Relaxed structures from a DFT study of these cases:
- W on Zn's site with added H near the interface of amorphous HfO2 on amorphous InGaZn4O7
- W on Zn's site near the interface of amorphous HfO2 on amorphous InGaZn4O7

They can include metastable forms and reference structures, such as a clean host or a free molecule. Learned potentials proposed many of the starting structures, and made any amorphous part.

A periodic cell (Ga11Hf40In11O157WZn43, charge +3, net moment 1 μB), relaxed in r2SCAN:
263
Lattice="11 0 0 0 11 0 0 0 26.5684" pbc="T T T"
O 4.399 8.515 0.169
O 10.968 7.056 0.523
O 2.986 6.386 0.63
O 9.734 9.44 0.824
In 1.445 2.465 0.869
O 6.747 8.919 0.984
Zn 7.35 7.072 1.119
Zn 0.169 10.731 1.062
O 6.184 5.518 1.293
O 1.887 9.905 1.407
Zn 5.892 1.756 1.493
O 1.299 4.432 1.495
Zn 2.872 8.293 1.47
O 5.16 10.941 1.549
In 8.007 10.448 1.591
O 10.843 1.514 2.015
Zn 4.438 5.959 1.998
Zn 3.305 0.002 2.189
O 7.806 1.404 2.238
Zn 10.182 7.871 2.172
O 2.603 1.805 2.492
O 5.362 3.242 2.567
Zn 5.538 9.088 2.601
O 8.883 4.096 2.676
Zn 6.91 4.343 2.701
Ga 9.285 2.332 2.761
O 8.432 7.234 2.774
O 4.219 7.754 2.893
Zn 1.454 5.155 3.238
O 3.437 5.389 3.624
O 0.106 6.504 3.642
O 7.041 9.953 3.604
Zn 0.962 1.813 3.742
In 3.705 3.189 3.742
O 10.249 9.162 3.893
O 3.971 10.547 4.043
In 9.032 5.692 4.122
Zn 5.767 0.225 4.407
O 1.692 3.503 4.442
O 9.937 1.864 4.501
Zn 8.215 8.686 4.465
O 7.07 4.883 4.618
Ga 3.585 7.012 4.635
O 2.174 8.345 4.59
Zn 10.132 10.927 4.7
Ga 0.388 7.949 4.772
O 5.011 2.053 5.031
O 1.234 0.277 5.136
Ga 2.712 10.017 5.212
Zn 6.337 3.37 5.467
O 8.268 7.191 5.672
O 5.034 7.388 5.714
Zn 1.044 4.668 5.919
O 10.044 4.96 5.869
Zn 9.545 3.064 6.092
Zn 6.51 6.151 6.089
O 8.877 10.396 6.084
O 2.369 6.089 6.258
O 5.984 10.86 6.416
O 0.077 7.948 6.588
Ga 1.132 1.324 6.696
O 7.744 2.432 6.719
Zn 5.36 8.992 6.72
Zn 4.62 1.32 6.766
Ga 7.684 0.519 6.918
O 0.427 2.984 6.933
O 5.333 4.52 6.882
O 3.255 9.472 6.936
In 9.455 6.563 7.322
Zn 10.154 9.572 7.346
O 2.815 1.116 7.424
Zn 3.681 5.294 7.491
Zn 1.973 7.695 7.546
O 0.075 0.267 7.795
O 7.617 5.54 7.984
O 6.337 8.352 8.342
In 6.572 3.655 8.391
O 5.168 2.053 8.502
Ga 2.638 10.472 8.519
O 7.755 0.295 8.735
Zn 0.602 3.916 8.707
O 10.652 5.616 8.787
O 3.452 6.923 8.835
O 9.363 8.417 8.759
O 2.565 4.182 8.912
O 1.462 9.078 8.931
Zn 3.279 2.392 9.238
Zn 4.604 8.379 9.367
Zn 5.777 0.564 9.512
Ga 0.226 0.909 9.527
In 6.717 6.445 9.62
O 4.208 10.277 9.627
O 10.654 2.602 9.785
In 7.663 9.367 9.784
O 2.042 0.803 9.871
O 5.269 4.968 10.082
In 10.855 8.922 10.277
Zn 8.262 1.406 10.441
O 7.271 3.151 10.363
In 3.241 5.585 10.455
Ga 10.195 5.936 10.512
O 10.141 10.892 10.595
O 6.002 8.019 10.826
O 6.875 0.04 11.03
O 8.342 6.066 10.977
O 4.006 2.184 11.118
O 0.44 7.153 11.193
Zn 5.534 3.423 11.373
In 3.424 0.067 11.541
O 8.84 8.815 11.512
Zn 10.802 2.703 11.712
Zn 8.423 4.111 11.713
O 10.398 4.606 11.76
O 2.239 4.706 12.096
O 1.749 9.92 12.053
O 9.01 2.047 12.196
O 3.609 7.026 12.196
Zn 1.949 8.055 12.236
Zn 2.656 2.757 12.438
Zn 9.341 10.517 12.359
Ga 5.138 8.032 12.462
Zn 8.182 7.345 12.56
O 4.895 9.839 12.783
Zn 6.37 0.133 12.865
O 0.945 1.9 12.998
Zn 0.596 5.515 13.034
O 5.025 4.135 13.181
O 3.586 0.963 13.523
O 6.404 7.116 13.484
Zn 3.418 5.205 13.623
O 6.401 1.923 13.674
O 8.114 4.171 13.696
Zn 1.166 10.872 13.705
O 8.194 0.102 13.805
O 10.461 9.668 13.84
Ga 8.267 2.172 13.916
O 9.613 6.576 13.926
O 1.194 7.38 13.925
Zn 6.425 5.106 13.999
O 2.808 3.269 14.469
Hf 4.686 2.37 14.639
O 0.096 4.571 14.686
W 10.441 8.015 14.729
Zn 4.025 10.356 14.662
Hf 0.848 2.7 14.944
O 8.311 8.396 14.873
O 4.494 8.361 15.002
O 2.138 9.749 15.13
O 9.621 2.553 15.302
Hf 9.197 4.821 15.401
O 3.139 5.832 15.445
O 0.716 0.788 15.534
Hf 2.582 7.769 15.569
Hf 6.35 7.757 15.57
Hf 8.494 10.258 15.578
O 7.208 5.904 15.689
O 4.798 0.766 15.98
O 5.011 3.834 16.062
O 0.593 7.466 16.218
O 7.585 0.947 16.297
O 10.183 9.379 16.355
O 7.886 3.746 16.519
O 6.753 9.552 16.477
O 1.637 3.28 16.782
Hf 3.253 4.503 17.006
Hf 1.182 10.416 16.957
O 5.362 6.851 17.188
O 9.656 5.842 17.251
O 2.669 8.706 17.402
Hf 5.967 0.221 17.513
Hf 8.74 2.136 17.485
Hf 6.478 4.884 17.472
Hf 10.329 7.629 17.829
O 10.376 0.792 17.946
O 2.138 0.734 17.985
O 2.844 6.085 18.227
O 10.197 3.361 18.353
Hf 0.967 2.256 18.486
O 4.808 4.285 18.471
Hf 4.105 7.749 18.515
O 4.92 9.807 18.61
O 8.719 8.606 18.661
O 0.256 9.445 18.704
O 7.763 0.562 18.765
O 7.582 3.25 18.826
O 7.512 5.945 18.872
O 5.22 1.485 19.076
O 2.34 3.707 19.173
Hf 9.083 4.755 19.434
O 0.491 6.992 19.375
Hf 9.508 10.534 19.533
O 5.632 7.494 19.869
Hf 4.236 3.171 20.067
Hf 1.833 5.525 20.101
Hf 7.684 7.714 20.221
Hf 4.45 10.872 20.311
O 2.957 7.514 20.402
Hf 1.163 8.748 20.409
O 2.508 10.244 20.391
O 0.856 1.878 20.465
Hf 7.297 1.957 20.56
O 10.945 4.628 20.633
O 9.209 1.229 20.7
O 9.018 6.405 20.876
O 8.629 9.42 21.043
O 3.506 1.516 21.127
O 5.894 3.4 21.114
O 8.604 3.7 21.067
O 0.012 10.342 21.075
O 6.274 0.289 21.208
O 3.557 4.891 21.151
Hf 10.364 2.708 21.58
Hf 4.783 7.4 21.719
O 4.637 9.467 21.842
Hf 1.75 0.583 21.855
O 0.024 7.954 22.049
O 1.428 5.91 22.239
O 6.768 8.109 22.15
Hf 10.181 5.876 22.509
O 5.866 5.89 22.565
O 7.478 2.198 22.732
Hf 9.874 9.756 22.79
O 10.964 1.151 22.884
O 1.761 3.195 22.888
O 1.828 9.636 22.937
Hf 6.357 10.103 22.862
Hf 6.607 4.028 22.998
Hf 2.981 4.64 23.126
O 10.376 3.917 23.223
O 3.569 7.163 23.313
O 8.306 5.426 23.467
Hf 1.553 7.643 23.494
O 8.234 10.732 23.478
O 4.657 3.484 23.655
O 8.929 8.119 23.691
O 2.417 0.945 23.799
Hf 7.142 7.062 24.058
O 5.673 0.493 24.22
Hf 0.607 2.398 24.498
O 10.969 6.63 24.459
O 5.941 8.779 24.524
O 10.866 9.565 24.63
Hf 7.779 1.405 24.666
O 2.446 5.631 24.83
Hf 4.088 1.877 24.901
Zn 9.208 4.047 24.934
O 9.594 1.97 24.992
O 7.284 3.504 24.977
Hf 1.907 10.373 25.023
O 5.637 6.013 25.182
O 2.212 8.353 25.276
Hf 3.959 7.081 25.468
O 2.435 2.874 25.609
Hf 9.884 8.052 25.637
O 3.682 0.004 25.811
O 0.016 3.994 25.778
O 8.172 7.06 25.889
O 0.843 0.818 26.028
Hf 5.534 10.095 26.166
O 7.311 0.228 26.263
Zn 5.985 4.353 26.268
O 5.225 2.53 26.364
Hf 1.125 5.574 26.423

A periodic cell (Ga11Hf40In11O157WZn43, charge +4), relaxed in r2SCAN:
263
Lattice="11 0 0 0 11 0 0 0 26.5684" pbc="T T T"
O 4.41 8.492 0.152
O 2.997 6.359 0.617
O 10.982 7.065 0.558
In 1.423 2.503 0.879
O 9.729 9.445 0.859
O 6.73 8.92 1.021
Zn 7.342 7.081 1.142
Zn 0.143 10.753 1.091
O 1.902 9.917 1.234
O 6.179 5.528 1.307
Zn 2.875 8.292 1.445
Zn 5.882 1.753 1.525
O 1.303 4.458 1.506
In 7.994 10.439 1.64
O 5.155 10.938 1.565
O 10.827 1.523 2.027
Zn 4.428 5.951 2.013
Zn 3.285 0.005 2.147
Zn 10.172 7.866 2.201
O 7.788 1.4 2.271
O 2.586 1.801 2.479
O 5.356 3.251 2.585
Zn 5.512 9.084 2.636
O 8.876 4.1 2.675
Zn 6.907 4.348 2.709
Ga 9.268 2.335 2.777
O 8.421 7.236 2.789
O 4.181 7.752 2.882
Zn 1.44 5.163 3.253
O 3.425 5.384 3.63
O 7.018 9.948 3.628
Zn 0.949 1.815 3.746
In 3.684 3.186 3.738
O 0.089 6.502 3.655
O 10.247 9.166 3.895
O 3.942 10.536 4.009
In 9.02 5.691 4.129
Zn 5.733 0.23 4.396
O 1.678 3.501 4.441
O 9.925 1.862 4.511
Zn 8.203 8.698 4.499
O 7.064 4.878 4.624
Ga 3.561 7.003 4.64
O 2.157 8.343 4.582
Zn 10.126 10.928 4.7
Ga 0.375 7.946 4.781
O 4.98 2.042 5.025
O 1.225 0.277 5.129
Ga 2.699 10.013 5.2
Zn 6.306 3.362 5.44
O 8.256 7.187 5.676
O 5.024 7.387 5.692
Zn 1.029 4.661 5.921
O 10.032 4.953 5.871
Zn 9.529 3.062 6.093
Zn 6.493 6.146 6.084
O 8.857 10.379 6.067
O 2.358 6.083 6.252
O 5.962 10.853 6.405
O 0.068 7.941 6.592
Ga 1.117 1.317 6.691
O 7.723 2.42 6.701
Zn 5.346 8.987 6.699
Zn 4.597 1.31 6.761
Ga 7.665 0.507 6.895
O 0.412 2.975 6.93
O 5.307 4.509 6.868
O 3.244 9.472 6.923
In 9.441 6.551 7.317
Zn 10.134 9.561 7.332
O 2.796 1.115 7.431
Zn 3.658 5.272 7.495
Zn 1.956 7.676 7.543
O 0.074 0.241 7.787
O 7.599 5.521 7.963
In 6.57 3.63 8.343
O 6.324 8.335 8.317
O 5.153 2.042 8.49
Ga 2.626 10.459 8.508
O 7.758 0.277 8.71
Zn 0.59 3.903 8.704
O 9.354 8.399 8.745
O 10.664 5.62 8.77
O 3.438 6.905 8.827
O 2.549 4.171 8.921
O 1.47 9.054 8.936
Zn 3.261 2.378 9.228
Zn 4.582 8.372 9.338
Zn 5.763 0.556 9.498
Ga 0.223 0.886 9.517
In 6.676 6.43 9.584
O 4.199 10.266 9.615
O 10.637 2.574 9.761
In 7.647 9.348 9.752
O 2.032 0.774 9.878
O 5.237 4.971 10.105
O 7.237 3.117 10.313
In 10.853 8.891 10.253
Zn 8.264 1.38 10.389
In 3.214 5.591 10.462
Ga 10.176 5.934 10.484
O 10.166 10.866 10.606
O 5.965 8.009 10.799
O 8.323 6.061 10.915
O 6.874 0.021 11
O 3.991 2.149 11.104
O 0.436 7.127 11.21
Zn 5.501 3.398 11.328
In 3.413 0.039 11.528
O 8.839 8.814 11.472
Zn 8.402 4.087 11.595
Zn 10.8 2.676 11.689
O 10.368 4.573 11.702
O 8.992 2.036 12.131
O 2.224 4.691 12.098
O 1.732 9.892 12.091
O 3.554 7.03 12.235
Zn 1.878 8.027 12.324
Zn 2.66 2.741 12.433
Ga 5.101 8.027 12.433
Zn 9.37 10.469 12.35
Zn 8.164 7.347 12.493
Zn 6.38 0.12 12.824
O 4.896 9.839 12.769
O 0.939 1.905 12.998
Zn 0.569 5.498 12.956
O 4.968 4.072 13.163
O 6.393 7.111 13.415
O 3.558 0.95 13.522
O 8.047 4.174 13.571
O 6.402 1.875 13.689
Zn 3.365 5.159 13.662
O 9.627 6.604 13.736
Zn 1.263 10.91 13.705
O 8.254 0.087 13.784
Ga 8.268 2.132 13.841
O 10.508 9.421 13.837
Zn 6.343 5.123 13.878
O 1.103 7.295 14.053
O 2.794 3.247 14.477
Hf 4.678 2.354 14.647
O 0.092 4.551 14.621
Zn 4.087 10.354 14.657
W 10.379 7.926 14.831
O 8.273 8.416 14.798
Hf 0.825 2.688 14.949
O 4.519 8.327 14.956
Hf 9.153 4.845 15.137
O 2.228 9.763 15.104
O 9.57 2.559 15.206
O 0.636 0.729 15.486
O 3.143 5.815 15.491
Hf 6.36 7.742 15.508
O 7.08 5.845 15.575
Hf 2.634 7.772 15.595
Hf 8.387 10.282 15.594
O 4.798 0.75 15.993
O 5.037 3.781 16.107
O 7.569 1.003 16.345
O 9.644 6.614 16.283
O 0.704 7.887 16.352
O 10.015 9.414 16.391
O 6.698 9.564 16.458
O 8.098 3.954 16.612
O 1.653 3.256 16.77
Hf 1.177 10.344 16.874
Hf 3.297 4.47 17.05
O 5.462 6.877 17.215
O 2.841 8.722 17.399
Hf 8.752 2.214 17.5
Hf 6.565 4.983 17.474
Hf 5.956 0.245 17.551
O 2.072 0.687 17.929
Hf 10.238 7.748 17.882
O 10.332 0.887 17.997
O 2.885 6.087 18.246
O 10.242 3.493 18.281
Hf 0.977 2.248 18.489
O 4.914 4.355 18.514
Hf 4.177 7.735 18.541
O 7.955 6.084 18.64
O 8.706 8.745 18.731
O 0.253 9.455 18.68
O 5.002 9.791 18.688
O 7.761 0.63 18.822
O 7.63 3.309 18.891
O 5.175 1.496 19.064
O 2.415 3.696 19.129
O 0.416 6.953 19.331
Hf 9.157 4.707 19.589
Hf 9.52 10.623 19.572
O 5.734 7.378 19.889
Hf 4.286 3.18 20.072
Hf 1.846 5.514 20.096
Hf 7.749 7.759 20.292
Hf 4.466 10.879 20.347
O 2.97 7.51 20.409
Hf 1.18 8.754 20.39
O 2.524 10.242 20.426
O 0.882 1.841 20.459
Hf 7.342 1.976 20.632
O 0.035 4.534 20.57
O 9.256 1.272 20.769
O 8.999 6.393 20.992
O 5.926 3.419 21.147
O 8.65 9.46 21.1
O 0.045 10.338 21.082
O 6.283 0.318 21.237
O 3.534 1.531 21.166
O 8.654 3.687 21.177
O 3.533 4.857 21.183
Hf 10.473 2.744 21.662
Hf 4.825 7.374 21.731
O 4.677 9.445 21.831
Hf 1.777 0.592 21.904
O 0.086 7.973 22.05
O 6.798 8.118 22.183
O 1.418 5.891 22.255
O 5.913 5.888 22.577
Hf 10.106 6.001 22.718
O 7.451 2.189 22.789
O 1.653 3.092 22.798
Hf 9.934 9.765 22.811
O 10.955 1.1 22.921
Hf 6.374 10.112 22.882
O 1.845 9.652 23.002
Hf 6.562 4.013 23.082
Hf 2.874 4.554 23.121
O 10.384 3.992 23.279
O 3.619 7.188 23.328
Hf 1.622 7.647 23.49
O 8.255 10.671 23.536
O 8.279 5.39 23.597
O 9.045 7.971 23.628
O 4.605 3.474 23.659
O 2.401 0.939 23.869
Hf 7.146 7.07 24.09
O 5.687 0.489 24.247
Hf 0.593 2.352 24.548
O 0.036 6.644 24.537
O 5.978 8.787 24.541
Hf 7.781 1.374 24.702
O 10.848 9.586 24.683
O 2.457 5.614 24.804
Hf 4.084 1.867 24.935
O 9.597 1.956 25.02
O 7.262 3.451 25.044
Zn 9.199 4.007 24.988
Hf 1.919 10.35 25.123
O 5.667 5.984 25.184
O 2.213 8.317 25.3
Hf 3.978 7.043 25.471
O 2.423 2.906 25.582
Hf 9.915 8.069 25.692
O 3.705 0.004 25.841
O 0.019 3.974 25.825
O 8.172 7.143 25.91
O 0.842 0.84 26.067
Hf 5.549 10.083 26.194
O 7.316 0.222 26.303
Zn 5.979 4.335 26.32
O 5.179 2.536 26.412
Hf 1.136 5.584 26.419

A periodic cell (Ga11Hf40In11O157WZn43, charge +2), relaxed in r2SCAN:
263
Lattice="11 0 0 0 11 0 0 0 26.5684" pbc="T T T"
O 4.396 8.523 0.179
O 10.971 7.055 0.521
O 2.983 6.396 0.634
O 9.735 9.438 0.817
In 1.438 2.462 0.861
O 6.752 8.916 0.974
Zn 0.176 10.726 1.049
Zn 7.35 7.066 1.112
O 6.183 5.511 1.291
Zn 5.894 1.754 1.478
O 1.3 4.432 1.487
Zn 2.866 8.294 1.472
O 1.876 9.899 1.464
O 5.157 10.939 1.544
In 8.008 10.449 1.581
O 10.84 1.515 2.011
Zn 4.439 5.967 1.992
Zn 3.306 0.007 2.193
O 7.808 1.403 2.234
Zn 10.181 7.872 2.165
O 2.598 1.809 2.491
O 5.362 3.232 2.564
Zn 5.54 9.09 2.584
O 8.878 4.097 2.683
Zn 6.904 4.341 2.704
Ga 9.285 2.333 2.759
O 8.431 7.235 2.772
O 4.223 7.757 2.898
Zn 1.454 5.159 3.228
O 3.437 5.392 3.621
O 0.105 6.506 3.642
O 7.038 9.956 3.598
Zn 0.961 1.815 3.74
In 3.703 3.192 3.738
O 10.244 9.166 3.893
O 3.968 10.559 4.049
In 9.024 5.698 4.126
Zn 5.766 0.227 4.408
O 1.688 3.51 4.438
O 9.937 1.869 4.501
Zn 8.212 8.693 4.466
O 7.061 4.89 4.619
Ga 3.587 7.016 4.636
O 2.173 8.35 4.594
Zn 10.128 10.931 4.702
Ga 0.385 7.953 4.77
O 5.005 2.061 5.033
O 1.228 0.283 5.142
Ga 2.709 10.024 5.213
Zn 6.334 3.376 5.477
O 8.263 7.197 5.673
O 5.031 7.394 5.72
Zn 1.04 4.678 5.915
O 10.037 4.971 5.873
Zn 9.541 3.072 6.095
Zn 6.506 6.157 6.103
O 8.869 10.401 6.082
O 2.368 6.096 6.256
O 5.981 10.867 6.414
O 0.072 7.954 6.585
Ga 1.12 1.334 6.701
O 7.741 2.44 6.716
Zn 5.356 8.998 6.731
Zn 4.612 1.325 6.766
Ga 7.681 0.526 6.924
O 0.425 3 6.931
O 5.325 4.527 6.884
O 3.258 9.484 6.934
In 9.445 6.577 7.333
Zn 10.156 9.584 7.349
O 2.804 1.124 7.426
Zn 3.677 5.308 7.503
Zn 1.968 7.705 7.544
O 0.039 0.301 7.795
O 7.602 5.56 7.991
In 6.553 3.67 8.406
O 6.33 8.365 8.35
O 5.154 2.059 8.499
Ga 2.635 10.483 8.519
O 7.747 0.308 8.738
Zn 0.601 3.938 8.707
O 10.633 5.624 8.799
O 3.437 6.94 8.837
O 9.358 8.432 8.755
O 2.563 4.197 8.912
O 1.435 9.107 8.9
Zn 3.268 2.405 9.25
Zn 4.603 8.385 9.383
Zn 5.756 0.576 9.522
Ga 0.207 0.927 9.534
O 4.188 10.281 9.637
In 6.724 6.45 9.651
O 10.674 2.629 9.798
In 7.661 9.381 9.79
O 2.024 0.805 9.873
O 5.256 4.982 10.079
In 10.855 8.941 10.278
O 7.255 3.166 10.364
Zn 8.244 1.416 10.471
In 3.227 5.605 10.465
Ga 10.204 5.951 10.535
O 10.115 10.91 10.598
O 6 8.031 10.836
O 6.857 0.047 11.024
O 8.348 6.069 11.002
O 3.995 2.187 11.115
O 0.466 7.172 11.16
Zn 5.526 3.432 11.385
O 8.851 8.801 11.506
In 3.375 0.067 11.554
Zn 10.816 2.73 11.726
Zn 8.43 4.129 11.739
O 10.421 4.634 11.79
O 2.241 4.705 12.103
O 1.681 9.925 12.066
O 9.003 2.123 12.181
O 3.597 7.047 12.183
Zn 1.919 8.058 12.276
Zn 9.361 10.477 12.377
Zn 2.657 2.76 12.459
Ga 5.131 8.039 12.477
Zn 8.195 7.361 12.613
O 4.865 9.851 12.76
Zn 6.335 0.158 12.857
O 0.94 1.903 13.016
Zn 0.602 5.529 13.088
O 5.023 4.155 13.178
O 3.595 0.983 13.514
O 6.387 7.094 13.484
O 6.391 1.964 13.647
Zn 3.421 5.218 13.619
O 8.155 0.156 13.731
O 8.126 4.183 13.731
Zn 1.08 10.844 13.744
Ga 8.268 2.194 13.914
O 9.625 6.56 13.939
Zn 6.434 5.099 14.025
O 1.219 7.339 13.952
O 10.329 9.78 14.005
O 2.815 3.28 14.49
Hf 4.694 2.378 14.639
O 0.11 4.584 14.745
Zn 4.011 10.376 14.661
W 10.418 7.98 14.813
O 8.263 8.401 14.798
Hf 0.849 2.699 14.962
O 4.515 8.388 14.976
O 2.135 9.748 15.116
O 9.642 2.53 15.305
Hf 9.213 4.877 15.437
O 3.178 5.836 15.443
Hf 8.548 10.257 15.474
O 0.762 0.802 15.579
Hf 2.609 7.77 15.552
Hf 6.358 7.769 15.572
O 7.238 5.924 15.718
O 4.823 0.77 15.971
O 5.041 3.848 16.047
O 7.625 0.924 16.263
O 0.67 7.496 16.254
O 10.159 9.392 16.406
O 7.899 3.74 16.498
O 6.79 9.546 16.468
O 1.653 3.269 16.801
Hf 3.266 4.5 16.99
Hf 1.184 10.384 16.971
O 5.362 6.849 17.184
O 9.681 5.716 17.4
O 2.711 8.719 17.392
Hf 6.01 0.194 17.487
Hf 8.762 2.122 17.454
Hf 6.491 4.864 17.472
Hf 10.269 7.617 17.736
O 2.152 0.691 18.011
O 10.397 0.768 17.961
O 2.861 6.069 18.22
O 10.207 3.295 18.404
Hf 0.985 2.224 18.487
O 4.808 4.259 18.456
Hf 4.112 7.741 18.507
O 4.95 9.798 18.6
O 7.774 0.562 18.742
O 8.69 8.594 18.668
O 0.24 9.404 18.694
O 7.586 3.245 18.795
O 7.491 5.932 18.889
O 5.242 1.475 19.077
O 2.338 3.691 19.192
O 0.505 6.966 19.348
Hf 9.104 4.762 19.399
Hf 9.505 10.503 19.508
O 5.632 7.49 19.872
Hf 4.234 3.158 20.058
Hf 1.832 5.522 20.082
Hf 7.682 7.696 20.219
Hf 4.455 10.858 20.288
O 2.96 7.498 20.395
Hf 1.151 8.706 20.379
O 2.513 10.206 20.379
O 0.857 1.866 20.473
Hf 7.293 1.946 20.524
O 9.193 1.187 20.704
O 10.938 4.62 20.651
O 9.024 6.388 20.868
O 8.627 9.403 21.05
O 3.5 1.496 21.107
O 5.894 3.385 21.104
O 8.589 3.676 21.051
O 3.578 4.897 21.138
O 0.015 10.317 21.057
O 6.277 0.274 21.197
Hf 10.337 2.675 21.557
Hf 4.779 7.392 21.712
Hf 1.751 0.548 21.829
O 4.64 9.459 21.835
O 0.015 7.939 22.046
O 1.438 5.911 22.232
O 6.766 8.095 22.155
Hf 10.207 5.839 22.465
O 5.859 5.879 22.576
O 7.478 2.177 22.726
Hf 9.869 9.75 22.773
Hf 6.363 10.094 22.849
O 10.976 1.139 22.875
O 1.804 3.226 22.927
O 1.829 9.627 22.935
Hf 6.639 4.018 22.966
Hf 3.028 4.664 23.119
O 10.383 3.882 23.208
O 3.565 7.159 23.311
O 8.321 5.424 23.447
Hf 1.544 7.637 23.489
O 8.236 10.728 23.477
O 4.683 3.48 23.651
O 8.913 8.135 23.709
O 2.425 0.943 23.775
Hf 7.144 7.05 24.054
O 5.673 0.477 24.215
Hf 0.623 2.401 24.475
O 10.972 6.619 24.46
O 5.93 8.768 24.525
O 10.872 9.551 24.619
Hf 7.785 1.403 24.655
O 2.463 5.63 24.836
Hf 4.09 1.876 24.882
Zn 9.22 4.043 24.919
O 9.6 1.965 24.983
O 7.296 3.509 24.962
Hf 1.905 10.372 24.994
O 5.634 6.02 25.193
O 2.215 8.357 25.271
Hf 3.961 7.094 25.466
O 2.444 2.854 25.618
Hf 9.883 8.044 25.625
O 0.027 3.989 25.769
O 3.677 10.999 25.8
O 8.177 7.037 25.889
O 0.846 0.807 26.019
Zn 5.988 4.351 26.249
Hf 5.531 10.096 26.151
O 7.306 0.231 26.26
O 5.235 2.525 26.348
Hf 1.128 5.575 26.413
